Computed values

F/a-SiO₂ at 4.1 F atoms nm⁻², C atom (bonded to 2 H and 2 C; C-C 1.52 to 1.53 Å) of intact adsorbed BuPO3H2, adsorbed at a surface density of 0.69 × 10¹⁴ per cm² by r²SCAN+rVV10 (remark: one small patch, and a learned potential made the glass; the surface is metastable, as it has a lower form) → d_min(C–H) 1.09 Å, max. C-H bond distance 1.10 Å, vertical distance above the highest heavy atom of the adsorbate-free surface -0.3 Å